r2SCAN gives BiSbSe3 (R3m) (remark: doubtful: it includes the strain energy of another functional's geometry) a formation enthalpy of -0.33 eV atom⁻¹.
SevenNet-l3i5 (machine-learned potential) predicts that LaSi2TaO8 (I-4m2) has a V/N of 12.0 Å³ per atom.
HSE06@PBE predicts that LaY3O6 (R3) (+2.4% biaxial strain in the (0001) plane, other dimensions held) has a calculated lowest direct bandgap of 5.869 eV.
PBE+SOC predicts that a sheet of Ta2CS2 has a workfunction of 5.36 eV.
LDA gives CoPdCuIn (F-43m) a mass density of 10.60 g/cm³, a mean nearest-neighbor separation of 2.596 Å, an a-axis length of 5.995 Å and an average Pd-site bond length (8 nearest neighbors) of 2.596 Å.
PBEsol gives K3TaO8 (I-42m) a V/N of 15.0 Å³ per atom.
GLLB-SC gives HfZrO4 (Pc) (-1.5% biaxial strain in the (001) plane, other dimensions held) a calculated band gap Eg of 7.19 eV.
PBEsol gives Zr3HfO8 (P-4m2) (-1.5% biaxial strain in the (110) plane) a (110) out-of-plane strain of 0.603 %.